Calculated properties

With ωB97M-V/SMD//B3LYP-D4, we obtain for In(OH)₂(H₂O)-PH₂ (InP cluster model), second intermediate of In-P bond oxidation by H₂O₂ in aqueous solution (3 further explicit waters, etchant at 1 mol/L, multistep oxidation; at this point: with the bond whole and a new group other than water on the metal after the oxidant has split) a Wiberg bond order between the central In and the leaving P of 0.68, an IAO net charge q(In) of the central atom of 1.37 e and an IAO atomic charge on the departing P atom of 0.84 e.

With ωB97M-V/SMD//B3LYP-D4, we obtain for the first intermediate of In–P bond scission in InCl₂(H₂O)-PH₂ (InP cluster model) by HF in water (3 further explicit waters, etchant at 1 mol/L, a path on which the metal first binds the new group; at this point: with the bond whole and no new group other than water on the metal) a Wiberg bond order between the central In and the leaving P of 0.50, an IAO net charge q(In) of the central atom of 1.23 e and an IAO atomic charge on the departing P atom of 0.22 e.